formula, space group, system, functional, remark, result
baddeleyite-type hafnium(IV) oxide, -, "Ta_Hf–Al_Hf, lowest-energy configuration for each charge state", DD-r²SCAN, the supercell may bias an open shell's anisotropy; not checked against measurements, "change in formation energy per unit tensile biaxial strain in the (001) plane for charge state -1 with the Fermi level at the valence band maximum 225 meV/%; strain derivative of the defect formation energy under uniaxial tension along [100], charge state -1, Fermi level at the VBM -9 meV/%"
β-gallium sesquioxide, C2/m, "Zr_Ga–Fe_Ga, lowest-energy configuration for each charge state", r²SCAN, the supercell may bias an open shell's anisotropy; not checked against measurements, "slope of the defect formation energy versus biaxial strain in the (001) plane (tensile positive) for charge state 0 -163 meV/%; dE_f/dε (uniaxial stress ∥ [100], tensile ε > 0, q = 0) -43 meV/%"
cubic yttrium sesquioxide, Ia3̄, "Hᵢ–Ca_Y, lowest-energy configuration for each charge state", DD-r²SCAN, the supercell may bias an open shell's anisotropy; not checked against measurements, "min. slope of formation energy vs. (001) biaxial tensile strain across orientational variants of the defect, q = +1, EF = VBM -93 meV/%; largest (most positive) strain derivative of the formation energy among defect orientations, (001) biaxial tension, charge state +1, Fermi level at the valence band maximum 3 meV/%; minimum ∂E_form/∂ε over orientations, uniaxial tension along [110] with lateral relaxation, charge state +1, Fermi level at Ev -53 meV/%; upper limit over orientations of the formation energy vs. tensile strain slope, uniaxial stress along [110], charge +1, Fermi energy at the valence band edge 1 meV/%"
α-Al2O3, R-3c, "C on O's site next to Ca on Al's site, in its lowest form at each charge", r²SCAN, the supercell may bias an open shell's anisotropy; not checked against measurements, "change in formation energy per unit tensile biaxial strain in the (001) plane for charge state -1 with the Fermi level at the valence band maximum -578 meV/%; minimum ∂E_form/∂ε over orientations, uniaxial tension along [100] with lateral relaxation, charge state -1, Fermi level at Ev -242 meV/%; upper limit over orientations of the formation energy vs. tensile strain slope, uniaxial stress along [100], charge -1, Fermi energy at the valence band edge -172 meV/%"
α-quartz SiO2, P3221, "Al on Si's site next to interstitial K, in its lowest form at each charge", r²SCAN, the supercell may bias an open shell's anisotropy; depends on the cell's size; not checked against measurements, "change in formation energy per unit tensile biaxial strain in the (001) plane for charge state +1 with the Fermi level at the valence band maximum -209 meV/%; minimum ∂E_form/∂ε over orientations, uniaxial tension along [100] with lateral relaxation, charge state +1, Fermi level at Ev -123 meV/%; upper limit over orientations of the formation energy vs. tensile strain slope, uniaxial stress along [100], charge +1, Fermi energy at the valence band edge -25 meV/%"
B1 magnesium monoxide, -, "Ni_Mg center, lowest-energy configuration for each charge state", r²SCAN, the supercell may bias an open shell's anisotropy; not checked against measurements, "min. slope of formation energy vs. (001) biaxial tensile strain across orientational variants of the defect, q = -1, EF = VBM -105 meV/%; largest (most positive) strain derivative of the formation energy among defect orientations, (001) biaxial tension, charge state -1, Fermi level at the valence band maximum -22 meV/%; minimum ∂E_form/∂ε over orientations, uniaxial tension along [110] with lateral relaxation, charge state -1, Fermi level at Ev -50 meV/%; upper limit over orientations of the formation energy vs. tensile strain slope, uniaxial stress along [110], charge -1, Fermi energy at the valence band edge -11 meV/%"
rutile germanium(IV) oxide, -, "Si_Ge–Al_Ge, lowest-energy configuration for each charge state", HSEsol, the supercell may bias an open shell's anisotropy; not checked against measurements, "slope of the defect formation energy versus biaxial strain in the (001) plane (tensile positive) for charge state 0 53 meV/%; dE_f/dε (uniaxial stress ∥ [100], tensile ε > 0, q = 0) 14 meV/%"
rutile tin(IV) oxide, -, "Fe_Sn center, lowest-energy configuration for each charge state", DD-r²SCAN, the supercell may bias an open shell's anisotropy; not checked against measurements, "change in formation energy per unit tensile biaxial strain in the (001) plane for charge state -1 with the Fermi level at the valence band maximum 11 meV/%; strain derivative of the defect formation energy under uniaxial tension along [100], charge state -1, Fermi level at the VBM 2 meV/%"
monoclinic ZrO2, P21/c, "Sr on Zr's site next to Ti on Zr's site, in its lowest form at each charge", DD-r²SCAN, the pair may not be bound; the supercell may bias an open shell's anisotropy; not checked against measurements, "change in formation energy per unit tensile biaxial strain in the (001) plane for charge state -3 with the Fermi level at the valence band maximum -283 meV/%; strain derivative of the defect formation energy under uniaxial tension along [100], charge state -3, Fermi level at the VBM -198 meV/%"
hexagonal lanthanum sesquioxide, P3̄m1, "N_O–Hf_La, lowest-energy configuration for each charge state", r²SCAN, the supercell may bias an open shell's anisotropy; not checked against measurements, "change in formation energy per unit tensile biaxial strain in the (001) plane for charge state -1 with the Fermi level at the valence band maximum -19 meV/%; minimum ∂E_form/∂ε over orientations, uniaxial tension along [100] with lateral relaxation, charge state -1, Fermi level at Ev -65 meV/%; upper limit over orientations of the formation energy vs. tensile strain slope, uniaxial stress along [100], charge -1, Fermi energy at the valence band edge 27 meV/%"